Simulation summary

Ag2ZnAl (P4/mmm) | r²SCAN | unscreened intraband plasma energy 7.98 eV | lowest plasmon frequency 11.95 eV | LSPR quality factor −ε′/ε″ (λ = 633 nm) 0.35 | α_s (opaque sample) 28 % | VLT (10 nm film) 17 % | hyperbolic spectral bandwidth Δ(ħω) 0.00 eV
intermetallic ZrZn3 (P6_3/mmc, No. 194) | r²SCAN | unscreened intraband plasma energy 4.21 eV | lowest principal unscreened plasma frequency 4.00 eV | lowest plasmon frequency 14.92 eV | LSPR quality factor −ε′/ε″ (λ = 633 nm) 0.03 | α_s (opaque sample) 44 % | VLT (10 nm film) 28 %
Sc10Si3Sb3 (P-62m) | r²SCAN | unscreened intraband plasma energy 2.29 eV | lowest principal unscreened plasma frequency 2.19 eV | lowest plasmon frequency 15.55 eV | α_s (opaque sample) 52 % | VLT (10 nm film) 29 % | hyperbolic spectral bandwidth Δ(ħω) 0.00 eV
intermetallic Y3ScAl8 (R3m, No. 160) | r²SCAN | unscreened intraband plasma energy 3.62 eV | lowest principal unscreened plasma frequency 3.56 eV | lowest plasmon frequency 14.64 eV | α_s (opaque sample) 41 % | VLT (10 nm film) 15 % | hyperbolic spectral bandwidth Δ(ħω) 0.00 eV
Hf4ZnGaC2 (hafnium zinc gallium carbide) (P-6m2, No. 187) | r²SCAN | unscreened intraband plasma energy 4.24 eV | lowest principal unscreened plasma frequency 1.89 eV | lowest plasmon frequency 16.38 eV | LSPR quality factor −ε′/ε″ (λ = 633 nm) 0.07 | α_s (opaque sample) 47 % | VLT (10 nm film) 39 %
intermetallic Sr3Rh4Ga4 (I-43m, No. 217) | r²SCAN | unscreened intraband plasma energy 2.40 eV | lowest plasmon frequency 6.28 eV | LSPR quality factor −ε′/ε″ (λ = 633 nm) 0.52 | α_s (opaque sample) 43 % | VLT (10 nm film) 41 % | average imaginary part of the interband relative permittivity (800–2500 nm) 36
intermetallic Zr2RhGa8 (P4/mmm, No. 123) | r²SCAN | unscreened intraband plasma energy 5.32 eV | lowest principal unscreened plasma frequency 3.81 eV | lowest plasmon frequency 15.17 eV | LSPR quality factor −ε′/ε″ (λ = 633 nm) 0.04 | α_s (opaque sample) 37 % | VLT (10 nm film) 21 %
titanium nitride (TiN) (R3m, No. 160) | r²SCAN | unscreened intraband plasma energy 1.80 eV | lowest principal unscreened plasma frequency 1.60 eV | lowest plasmon frequency 13.23 eV | LSPR quality factor −ε′/ε″ (λ = 633 nm) 0.31 | α_s (opaque sample) 44 % | VLT (10 nm film) 34 %; vs expt.: TiN (Fm-3m): plasma energy 7 eV
intermetallic HfCuZn2 (Cmcm, No. 63) | r²SCAN | unscreened intraband plasma energy 4.95 eV | lowest principal unscreened plasma frequency 3.38 eV | lowest plasmon frequency 14.67 eV | LSPR quality factor −ε′/ε″ (λ = 633 nm) 0.26 | α_s (opaque sample) 41 % | VLT (10 nm film) 36 %
Sr2Pd3P3 (strontium palladium phosphide) (Immm, No. 71) | r²SCAN | unscreened intraband plasma energy 3.14 eV | lowest principal unscreened plasma frequency 2.02 eV | lowest plasmon frequency 14.82 eV | α_s (opaque sample) 55 % | VLT (10 nm film) 44 % | hyperbolic spectral bandwidth Δ(ħω) 0.00 eV
Hf3ZrN4 (P63/mmc) | r²SCAN | unscreened intraband plasma energy 4.02 eV | lowest principal unscreened plasma frequency 3.80 eV | lowest plasmon frequency 3.30 eV | width of the transparent window on the high-energy side of the plasmon 0.00 eV | LSPR quality factor −ε′/ε″ (λ = 633 nm) 1.3 | α_s (opaque sample) 28 %
YCu4Si3 (P4/mmm) | r²SCAN | unscreened intraband plasma energy 6.03 eV | lowest principal unscreened plasma frequency 5.25 eV | lowest plasmon frequency 16.31 eV | LSPR quality factor −ε′/ε″ (λ = 633 nm) 0.24 | α_s (opaque sample) 41 % | VLT (10 nm film) 42 %
La3Pt4P4 (lanthanum platinum phosphide) (Immm, No. 71) | r²SCAN | unscreened intraband plasma energy 2.73 eV | lowest principal unscreened plasma frequency 1.68 eV | lowest plasmon frequency 13.57 eV | α_s (opaque sample) 54 % | VLT (10 nm film) 34 % | hyperbolic spectral bandwidth Δ(ħω) 0.00 eV
intermetallic TaAl (P2_1/m, No. 11) | r²SCAN | unscreened intraband plasma energy 4.39 eV | lowest principal unscreened plasma frequency 3.70 eV | lowest plasmon frequency 18.52 eV | α_s (opaque sample) 45 % | VLT (10 nm film) 23 % | hyperbolic spectral bandwidth Δ(ħω) 0.00 eV
intermetallic YPd9In2 (P4/mmm, No. 123) | r²SCAN | unscreened intraband plasma energy 4.01 eV | lowest principal unscreened plasma frequency 3.30 eV | α_s (opaque sample) 40 % | VLT (10 nm film) 17 % | hyperbolic spectral bandwidth Δ(ħω) 0.00 eV | average imaginary part of the interband relative permittivity (800–2500 nm) 35
W4Mo5 (I4/mmm) | r²SCAN | unscreened intraband plasma energy 7.60 eV | lowest principal unscreened plasma frequency 7.53 eV | lowest plasmon frequency 10.77 eV | α_s (opaque sample) 36 % | VLT (10 nm film) 16 % | hyperbolic spectral bandwidth Δ(ħω) 0.00 eV